Computed values

Crystal & Space group & System & Theory & Peak thermoelectric power factor per relaxation time at 300 K [×10¹⁰ W/(m K² s)] & Peak thermoelectric power factor per relaxation time at 600 K [×10¹⁰ W/(m K² s)] & Peak thermoelectric power factor per relaxation time at 900 K [×10¹⁰ W/(m K² s)] \\
\hline
Zn4Se3S & R3m & electrons & HSE06 + spin-orbit coupling & 1.6 & 4.3 & 7.7 \\
In2SnTe & #122 & hole carriers & HSE06 + spin-orbit coupling & 5.0 & 18 & 32 \\